First-principles data

Task: estimate the r2SCAN ΔSCF on r2SCAN+rVV10 geometries result for a surface Ni atom (bonded to 4 Si, and to C of the adsorbate; level with the adsorbate-free surface's top heavy atom) beside reacted CF2 (split into CF (on Ni and Si) and F (on Si)) on clean NiSi(010) (Pnma setting, b the shortest axis) (coverage 0.89 × 10¹⁴ cm⁻²) (remark: its lab check passed, but had no case like this; the thin slab distorts; the surface is metastable, as it has a lower form; other products may be lower).
Answer: Ni 2p3/2 core-level shift with respect to the substrate line -0.72 eV, Ni 2p3/2 XPS shift due to initial-state effects, measured from the substrate's own peak -0.72 eV and final-state contribution to the Ni 2p3/2 core-level shift relative to the substrate peak 0.00 eV